Task: estimate the transition-state theory on r²SCAN+rVV10 (no better than guessing on published processes) result for the initial uptake of tricarbonyl(trimethylenemethane)ruthenium after the inhibitor acetylacetone (enol) (100 Pa; a full layer wherever it stays) on clean (0001) surface of ruthenium in comparison with amorphous Ta2O5 bearing 4.7 OH per square nanometer (precursor partial pressure 10 Pa) (remark: this method missed its lab check on sticking probabilities; first steps on ideal surfaces, not a film's selectivity; one patch of a glass that a learned potential made; the limits are for a further step that takes 1 s or no time; the slab has a lower form; this approach missed its lab check on selectivity; uptake on Ru(0001) is rough).
Answer: lower bound on log10(r_uptake on Ru(0001) / r_uptake on Ta2O5) at 150 °C 10.9 and upper limit of log10 of the uptake rate on Ru(0001) over that on Ta2O5 at 150 °C 12.1